First-principles data

Compound; Functional; Breaking P-H bond distance at the TS [angstrom]; Rigid-slab imaginary frequency at the first-order saddle point, given as a positive number [cm-1]; Transition-state net Bader charge of the adsorbate [e]; ZPE difference between transition state and initial state [eV]
PH3(ads) → PH2(ads) + H(ads) on Al/Cu-terminated η2-CuAl(001) in the b < c < a axis setting; rev-vdW-DF2; 1.70; 766; -0.71; -0.13